First-principles data

- 1T-VTe2 in P-3m1, -3% biaxial strain in the (0001) plane: rVV10 (remark: without LO-TO splitting) highest optical phonon frequency at Γ 266 1/cm